Calculated properties

Calculations on Cr2BeB2 (P4/mbm) with r²SCAN yield an absorption cross section per particle volume (C_abs/V) for a small sphere immersed in water, 400 to 700 nm of 11 μm²/μm³ and an absorption cross section per particle volume (C_abs/V) for a small sphere immersed in water, 700 to 1350 nm of 2.8 μm²/μm³.
Calculations on intermetallic Y2IrGa6 (No. 12) with r²SCAN yield a 450 nm reflectance of 51 %, a 550 nm reflectance of 53 %, a 633 nm reflectance of 54 % and a 650 nm reflectance of 54 %.
Calculations on intermetallic Sr2Ag4InSn3 (No. 115) with r²SCAN yield a formation energy of -0.37 eV atom⁻¹.
Calculations on AgGaSnSe4 (silver gallium tin selenide) (No. 82) with r2SCAN+rVV10 yield an ab-plane hole mass of 1.1 mₑ and an effective mass of holes in the c direction of 0.93 mₑ.